Q: What does r2SCAN give for rhombohedral Hf3NbCo8 (R3m)?
A: The bulk elastic modulus is 190 GPa.

Task: estimate the r2SCAN result for the (100) surface plane of tetragonal Na2BeSiSe4 (I-4).
Answer: surface energy σ 0.34 J/m²

Q: What does r²SCAN+rVV10 give for rhombohedral ZnGa3As3Te (R3m)?
A: The mean atomic volume is 23.9 Å^3/atom.

Task: estimate the r²SCAN+rVV10 result for orthorhombic Rb2ZnSe2 (Ibam).
Answer: heat of formation -1.22 eV per atom

Task: estimate the r2SCAN result for cubic Ba3La2Si3O12 (Ia-3d).
Answer: bulk elastic modulus 104 GPa

Q: What does r2SCAN give for cubic VIrSi (F-43m)?
A: The modulus of rigidity (G) is 89 GPa and the modulus of elasticity is 234 GPa.

Q: What does r2SCAN give for the (100) surface plane of tetragonal TiTaAl2 (I4/mmm)?
A: The surface energy σ is 1.99 J/m².

Q: What does r2SCAN give for tetragonal Ba2Ru2Cu4As5 (I4/mmm)?
A: The magnetic moment is 0.00 μB/atom.